DFT results

* Li6CSe (P-6m2), at 9 GPa: PBEsol density of states within about 0.2 eV of the Fermi level 0.107 states/eV per atom
* TiZrSi2 (Pmm2, no. 25), 15 GPa: PBE density of states within about 0.2 eV of the Fermi level 0.494 states/eV per atom, mean Fermi velocity 5.078 10⁵ m/s